Calculated properties

## antipolar orthorhombic (Pbca) HfO2 with Be on 3.12% of the cation sites and compensating vacancies on 1.56% of the O sites, stress-free, one quasi-random Hf31BeO63 cell
HSE06 on r2SCAN+rVV10 geometries results
remark: not checked against measurements
calculated band gap (counting any defect levels): 5.3 eV

## cubic rocksalt (B1) Ga$_{0.75}$Sc$_{0.25}$N with 4.17% indium substitution on the cation sublattice, stress-free, one quasi-random Ga34Sc12In2N48 cell
HSE06 on r2SCAN+rVV10 geometries results
remark: this method missed its lab check
calculated band gap (counting any defect levels): 2.6 eV

## layered hexagonal GaN doped with 41.7 cat% Er, held flat, stress-free, one quasi-random Ga28Er20N48 cell
HSE06 on r2SCAN+rVV10 geometries results
remark: this method missed its lab check; 4f levels left out
calculated band gap (counting any defect levels): 2.2 eV

## an antiparallel bilayer of SnSe2 in AbC AcB stacking, under a vertical pressure of 8 GPa, sites lettered from the bottom, anions in capitals
rev-vdW-DF2 results
remark: not checked against measurements
calculated band gap: 0.3 eV

## P42/nmc tetragonal ZrO$_{2}$, Dy on 12.5% of cation sites, compensating O vacancies on 3.12% of O sites, stress-free, one quasi-random Zr28Dy4O62 cell
HSE06 results
remark: not checked against measurements; the tetragonal cell is distorted, and is tetragonal only on average; 4f levels left out
calculated band gap (counting any defect levels): 5.6 eV

## Ge:ZrO$_{2}$ (tetragonal P42/nmc, 12.5 cat.% Ge, clustered on adjacent cation sites), stress-free, Zr28Ge4O64 cell
HSE06 results
remark: not checked against measurements
calculated band gap (counting any defect levels): 5.4 eV

## polar orthorhombic Hf$_{0.5}$Zr$_{0.5}$O$_{2}$ (space group 29) with cation-site Sc at 6.25% and compensating O vacancies on 1.56% of the O sublattice, (111) film at +2% biaxial strain, one quasi-random Hf15Zr15Sc2O63 cell, lowest unconstrained path found for polarization reversal in 32 formula units
HSE06 on r2SCAN+rVV10 geometries results
calculated band gap (at the transition state): 5.4 eV

## 4-layer stack of H-MoTe2 in AbA CaC AcA CbC stacking, sites lettered from the bottom, anions in capitals
HSE06 on r2SCAN+rVV10 geometries results
remark: not checked against measurements
calculated band gap: 1.3 eV

## tetragonal (P42/nmc) ZrO$_{2}$ doped with 12.5 at.% Ti (cation basis), stress-free, one quasi-random Zr28Ti4O64 cell
HSE06 results
remark: not checked against measurements; the tetragonal cell is distorted, and is tetragonal only on average
calculated band gap (counting any defect levels): 5.0 eV

## polar orthorhombic HfO$_{2}$ (space group 29) with cation-site Al at 6.25% and compensating O vacancies on 1.56% of the O sublattice, (001) film at -2% biaxial strain, one quasi-random Hf30Al2O63 cell
LDA results
remark: not checked against measurements
calculated band gap (counting any defect levels): 3.9 eV

## 180° polarization domain wall on (11$\bar{2}$0) in wurtzite-structure CdS, the armchair inversion boundary, at -3% biaxial strain across the polar axis
HSE06 on r2SCAN+rVV10 geometries results
remark: not checked against measurements; small changes of the gap are unreliable
calculated band gap (of a single domain, on the supercell's k-mesh): 2.1 eV
calculated band gap (with the walls, on the supercell's k-mesh): 2.2 eV
ΔE$_{VBM}$ relative to a single domain: 0.02 eV
ΔE$_{c}$ relative to a single domain: 0.06 eV

## wurtzite AlN with Mg on 12.5% of the cation sites and Sn on 12.5% of the cation sites, stress-free, one quasi-random Al36Mg6Sn6N48 cell
LDA results
remark: the same calculation in HSE06 missed its lab check
calculated band gap (counting any defect levels): 1.7 eV

## TiO$_{2}$/GeO$_{2}$ superlattice (rutile phase, (001) stacking), 3 and 3 cation planes in turn, stress-free, space group Amm2
LDA results
remark: not checked against measurements
calculated band gap: 1.8 eV

## ZrO$_{2}$:Ge (Pca2₁, Ge on 6.25% of cation sites), (001) film at +1% biaxial strain, one quasi-random Zr30Ge2O64 cell, uniform polarization reversal with oxygen crossing the cation planes, through Pbcm
HSE06 on r2SCAN+rVV10 geometries results
calculated band gap (at the transition state): 4.9 eV

## zinc blende Al$_{0.67}$Sc$_{0.33}$N doped with 4.17% In on the cation sites, stress-free, one quasi-random Al30Sc16In2N48 cell
HSE06 on r2SCAN+rVV10 geometries results
remark: this method missed its lab check
calculated band gap (counting any defect levels): 4.0 eV

## cubic rocksalt (B1) AlN with 16.7% ytterbium substitution on the cation sublattice, stress-free, one quasi-random Al40Yb8N48 cell
HSE06 on r2SCAN+rVV10 geometries results
remark: this method missed its lab check; 4f levels left out
calculated band gap (counting any defect levels): 3.3 eV

## w-GaN:Sb with Sb at 4.17% of cation sites, stress-free, one quasi-random Ga46Sb2N48 cell
HSE06 on r2SCAN+rVV10 geometries results
remark: this method missed its lab check
calculated band gap (counting any defect levels): 1.6 eV

## perovskite SrSnO3, (111) film at +2% biaxial strain, space group P21/c
HSE06 on r2SCAN+rVV10 geometries results
remark: not checked against measurements
calculated band gap: 3.3 eV

## wurtzite-structure AlN containing 25 at.% calcium and 12.5 at.% tantalum relative to total cations, stress-free, one quasi-random Al30Ca12Ta6N48 cell, lowest unconstrained path found for polarization reversal in 48 formula units
HSE06 on r2SCAN+rVV10 geometries results
calculated band gap (at the transition state): 2.3 eV

## antipolar o-ZrO$_{2}$ (Pbca) with 6.25% Lu cation substitution compensated by 1.56% vacancies on the O sublattice, stress-free, one quasi-random Zr30Lu2O63 cell
PBEsol results
remark: not checked against measurements
calculated band gap (counting any defect levels): 3.4 eV

## tetragonal (P42/nmc) ZrO2 with Dy on 6.25% of the cation sites and compensating vacancies on 1.56% of the O sites, stress-free, one quasi-random Zr30Dy2O63 cell
LDA results
remark: not checked against measurements; 4f levels left out
calculated band gap (counting any defect levels): 3.9 eV

## Al-substituted rutile TiO$_{2}$ (8-f.u. supercell, 2 Al_Ti, 1 oxygen vacancy), lowest arrangement found, (001) film at -1% biaxial strain, space group Cm
DD-PBE0 on r2SCAN+rVV10 geometries results
remark: not checked against measurements
calculated band gap: 3.8 eV

## α-PbO2-type TiO2, stress-free, space group Pbcn
HSE06 on r2SCAN+rVV10 geometries results
remark: not checked against measurements; the α-PbO2-type cell's phonons weren't tested
calculated band gap: 4.2 eV

## WSSe/WSe$_{2}$ heterobilayer with AbA BaB stacking (WSSe on top, S-W-Se from bottom to top), sites lettered from the bottom, anions in capitals, strained to a common lattice
HSE06 on r2SCAN+rVV10 geometries results
remark: not checked against measurements
calculated band gap: 1.3 eV